PBEsol+SOC run on CoMn7 (space group Fm-3m), on the lattice of CoNi7 finished: net magnetization = 0.00 μB per atom